Computed values

Compound, Space group, System, Theory, N(E) within ~0.4 eV of EF [states/eV per atom]
In3Al5N6P2, P3m1, "neutral Al vacancy (site 1 of 5), 64-atom cell", HSE, 0.123